Computed values

At the r2SCAN level, ordered TaSi$_{0.5}$Ge$_{1.5}$ [C2] shows a ΔH$_{f}$ of -0.20 eV/atom.
According to PET-OMAD-S (machine-learned potential), magnesium zirconium nitride (MgZr$_{3}$N) [Pm-3m] has a ΔH$_{f}$ of -0.83 eV/atom.
At the HSE06 level, Pt2SSe2Te [P3m1] (remark: doubtful: it includes the strain energy of another functional's geometry) shows a ΔH$_{f}$ of -0.43 eV/atom.
At the r2SCAN+rVV10 level, HfMn2O6 [P-31m] (remark: not the ground state) shows a ΔH$_{f}$ of -2.68 eV/atom.
According to PBEsol, rubidium chloride (RbCl$_{2}$) [C2/m] has a ΔH$_{f}$ of -1.41 eV/atom.
According to r2SCAN+rVV10, LaMnBiO6 [P312] (remark: not the ground state) has a ΔH$_{f}$ of -2.18 eV/atom.
At the HSE06 level, intermetallic Y$_{2}$ZnGa [P4/mmm] (remark: doubtful: it includes the strain energy of another functional's geometry) shows a ΔH$_{f}$ of -0.55 eV/atom.
According to PET-MAD-S 1.6 (machine-learned potential), ordered Mo$_{0.5}$W$_{0.5}$Rh$_{2}$Cu [Cmmm] has a ΔH$_{f}$ of -0.13 eV/atom.
According to PET-OMat-S (machine-learned potential), tantalum vanadium nitride (TaV$_{2}$N$_{3}$) [R32] has a ΔH$_{f}$ of -1.21 eV/atom.
At the r2SCAN level, EuLaPt2Zn2 [#164] shows a ΔH$_{f}$ of -0.91 eV/atom.
According to PBEsol, SnSi$_{4}$O$_{9}$ [C2] has a ΔH$_{f}$ of -2.56 eV/atom.
At the MACE-MPA-0 (machine-learned potential) level, intermetallic TiAg$_{2}$Au [I4/mmm] shows a ΔH$_{f}$ of -0.05 eV/atom.
At the PBEsol level, Sc2InY2N5 [I4mm] shows a ΔH$_{f}$ of -1.46 eV/atom.
At the r2SCAN+SOC level, hafnium palladium antimonide (Hf$_{2}$PdSb$_{3}$) [P-4m2] shows a ΔH$_{f}$ of -0.54 eV/atom.
According to LDA, layered perovskite strontium pyroniobate [Cmc2$_{1}$] (remark: doubtful: it includes the strain energy of another functional's geometry) has a ΔH$_{f}$ of -3.23 eV/atom.
At the PET-OMAD-S (machine-learned potential) level, rubidium potassium gold arsenide (RbKAuAs) [P2$_{1}$/m] shows a ΔH$_{f}$ of -0.46 eV/atom.
At the MACE-MPA-0 (machine-learned potential) level, vanadium aluminum germanide (V$_{6}$AlGe) [Pm-3] shows a ΔH$_{f}$ of -0.24 eV/atom.
At the PBEsol level, intermetallic ZrPtAg [I4mm] shows a ΔH$_{f}$ of -0.67 eV/atom.
At the r2SCAN level, Y3LuSb2Te2 [Cm] shows a ΔH$_{f}$ of -1.47 eV/atom.
According to r2SCAN+rVV10, Fe2CoMn2Ni [P4mm] has a ΔH$_{f}$ of 0.05 eV/atom.
At the SG4 level, Ga$_{3}$AlN$_{3}$Sb [P3m1] shows a ΔH$_{f}$ of -0.31 eV/atom.
At the LDA level, ordered Zn$_{0.5}$Hg$_{0.5}$PbO$_{3}$ [R3] shows a ΔH$_{f}$ of -1.27 eV/atom.
At the PBEsol level, CSi3Ge4 [R3m] shows a ΔH$_{f}$ of 0.32 eV/atom.
According to r2SCAN, ordered In$_{0.25}$Ga$_{0.5}$Al$_{0.25}$Sb$_{0.25}$As$_{0.75}$ [Amm2] has a ΔH$_{f}$ of -0.35 eV/atom.